DFT results

Q: What does harmonic transition-state theory on rev-vdW-DF2 give for the reaction Ir(C2H4)2(Cp)* → Ir(C2H4)(Cp)* + C2H4* on Ir(100) (remark: this method missed its lab check on barriers; an adsorbate's ring lies on the surface, and has nearly left its metal)?
A: The base-10 logarithm of the per-site reverse rate constant in s⁻¹ at 300 °C and unit coverages is -28.8.

Task: estimate the harmonic transition-state theory on RPBE//rev-vdW-DF2 result for the reaction Ru(cymene)* + O* → Ru(cyclo[C(C(CH3)2)CHCHC(CH3)CHCH])* + OH* on Ru(10-11) (cymene: p-cymene) (remark: an adsorbate's ring lies on the surface, and has nearly left its metal; the barrier may be too low, as DFT didn't follow the whole path).
Answer: base-10 logarithm of the per-site reverse rate constant in s⁻¹ at 300 °C and unit coverages 8.6

Q: What does harmonic transition-state theory on optB88-vdW//rev-vdW-DF2 give for the dissociation of adsorbed CCO to adsorbed CO and C on the Mo(321) surface with atomic oxygen preadsorbed at a coverage of 18.9 nm⁻² (simulation cell of 1.11 nm² in the surface plane) (remark: the same calculation in rev-vdW-DF2 missed its lab check on clean surfaces' barriers; the surface itself rearranges; the layer rearranges into a higher form than its reference, and a lower one may exist; an adsorbed state may be short-lived; the layer has a lower arrangement that the search missed; counts from the reactant's rearranged layer; may include a further rebuilding of the surface)?
A: The base-10 logarithm of the per-site reverse rate constant in s⁻¹ at 300 °C and unit coverages is -21.8.

Task: estimate the harmonic transition-state theory on r²SCAN+rVV10//rev-vdW-DF2 result for the conversion of adsorbed RhCl(CO)2 and adsorbed boron into adsorbed Rh(CO)2 and adsorbed BCl on Rh(111) (remark: the same calculation in rev-vdW-DF2 missed its lab check on barriers; a ligand is bound by another atom than usual; the slab's lower magnetic state isn't used).
Answer: base-10 logarithm of the per-site reverse rate constant in s⁻¹ at 300 °C and unit coverages 4.8

Q: What does harmonic transition-state theory on optB88-vdW//rev-vdW-DF2 give for Si3H8* → SiH3SiH2SiH2* + H* over Si-terminated CoSi2(111) in the presence of 6.3 CH2CHCH2 per nm² (simulation cell of 1.12 nm² in the surface plane) (remark: the same calculation in rev-vdW-DF2 missed its lab check on clean surfaces' barriers; the surface itself rearranges; the layer rearranges into a higher form than its reference, and a lower one may exist; an adsorbed state may be short-lived; the barrier may be too high, as the path starts above the reactants' lowest state; the search may have missed a lower arrangement of the layer; a lower path may have been missed; only an estimate, as no saddle converged)?
A: The base-10 logarithm of the per-site reverse rate constant in s⁻¹ at 300 °C and unit coverages is 12.1.

Task: estimate the harmonic transition-state theory on RPBE//rev-vdW-DF2 result for the SiH2Cl2* → SiHCl2* + H* step on Co/Si-terminated CoSi(100) carrying 3.2 preadsorbed N,N'-dimethylacetamidinate (Me-amd) ligands per nm² (1.56 nm² cell, Me-amd: N,N'-dimethylacetamidinate) (remark: the layer rearranges into a lower form than its reference; the layer has a lower arrangement that the search missed; only an estimate, as no saddle converged).
Answer: base-10 logarithm of the per-site reverse rate constant in s⁻¹ at 300 °C and unit coverages 7.6

Q: What does harmonic transition-state theory on optB88-vdW//rev-vdW-DF2 give for AlH2(acac)* → AlH2* + acac* on the Al-terminated Ni2Al3(10-11) surface (acac: acetylacetonate) (remark: the same calculation in rev-vdW-DF2 missed its lab check on barriers; the saddle has no imaginary mode on a rigid slab; the barrier may be far too high, as the path may not begin at the reactant's lowest pose)?
A: The base-10 logarithm of the per-site reverse rate constant in s⁻¹ at 300 °C and unit coverages is 8.9 and the log10 of the reactive uptake coefficient per gas-surface collision at T = 300 °C is 0.0.